When BaMgAg (Pnma) is calculated with r²SCAN, the Fermi-level density of states is 0.76 per eV per atom.